Computed values

## trigonal In4P3As (No. 156), arsenic-site sulfur (site 1 of 2), 1 in every 6 substituted
HSE results
remark: doubtful: it includes the strain energy of another functional's geometry
substitution energy: 0.39 eV

## chalcopyrite CdSiAs2 (I-42d), Pd substituting for Si, 1 in 8
HSE results
remark: doubtful: it includes the strain energy of another functional's geometry
substitution energy: 1.83 eV

## monoclinic NiZr2Ge2 (No. 12), nickel-site palladium, 1 in every 6 substituted
vdW-DF-C09 results
remark: doubtful: it includes the strain energy of another functional's geometry
substitution energy: 0.03 eV

## tetragonal Ga2Ca2Sr (No. 139), strontium-site tantalum, 1 in every 5 substituted
GGA-PBEsol results
substitution energy: 3.51 eV

## tetragonal Rh5NbSi (No. 123), rhodium-site iridium (11-fold site), 1 in every 20 substituted
HSE results
remark: doubtful: it includes the strain energy of another functional's geometry
substitution energy: 0.12 eV

## ZrNi2Al5 (C2/m), Hf substituting for Zr, 1 in 4
OFR2 results
remark: doubtful: it includes the strain energy of another functional's geometry
substitution energy: 0.38 eV

## Ca2Ta2O7 (C2/m), Zr substituting for Ta, 1 in 6
HSE results
substitution energy: 2.31 eV

## monoclinic Al8NbHf3 (No. 8), aluminum-site silicon (site 2 of 4), 1 in every 24 substituted
r²SCAN results
substitution energy: 0.53 eV

## orthorhombic TaAgCaS4 (No. 63), calcium-site lanthanum, 1 in every 4 substituted
HSE results
remark: doubtful: it includes the strain energy of another functional's geometry
substitution energy: 0.39 eV

## cubic BN (No. 216), boron-site tin, 1 in every 27 substituted
HSE results
remark: doubtful: it includes the strain energy of another functional's geometry
substitution energy: 14.05 eV

## hexagonal GaHf4C3 (No. 194), carbon-site nitrogen (site 2 of 2), 1 in every 18 substituted
GGA-PBEsol results
remark: doubtful
substitution energy: -1.95 eV

## trigonal TaSi3C4 (No. 156), silicon-site boron (site 2 of 3), 1 in every 12 substituted
GGA-PBEsol results
substitution energy: 1.25 eV